Compound; Case; Functional; Remark; Result
gaseous ReCl4I; -; PBE0-D3(BJ)//ωB97X-D3(BJ); "the singlet is spin-contaminated, so the true gap may be twice this; strong spin-orbit coupling is left out"; energy of the singlet relative to the triplet 30.0 kJ/mol
gaseous Ni(C2H5)Cl2I; -; PW6B95-D3(BJ)//ωB97X-D3(BJ); "spin-contaminated; a ground state's spin is unsure; a species has a lower, rearranged form"; energy of the singlet relative to the triplet 1.2 kJ/mol
gaseous Ni(CH3CH(CH3)O)(acac); acac: acetylacetonate; PBE0-D3(BJ)//ωB97X-D3(BJ); the singlet is spin-contaminated, so the true gap may be twice this; energy of the singlet relative to the triplet 32.5 kJ/mol
gaseous Ru(OH)F5; -; ωB97M-V//ωB97X-D3(BJ); "the singlet is spin-contaminated, so the true gap may be twice this; spin-contaminated"; energy of the singlet relative to the triplet 37.0 kJ/mol
gaseous Ru(NH2NH)Cl3; -; PBE0-D3(BJ)//ωB97X-D3(BJ); -; "energy of the singlet relative to the triplet 16.1 kJ/mol; energy of the quintet relative to the triplet 39.0 kJ/mol"
gaseous Rh(N(CH3)2)Cl2; -; r2SCAN-D4//ωB97X-D3(BJ); a ground state's spin is unsure; energy of the singlet relative to the triplet -4.3 kJ/mol
gaseous IrO(acac)(cod); acac: acetylacetonate, cod: 1,5-cyclooctadiene; PBE0-D3(BJ)//ωB97X-D3(BJ); strong spin-orbit coupling is left out; energy of the singlet relative to the triplet 46.7 kJ/mol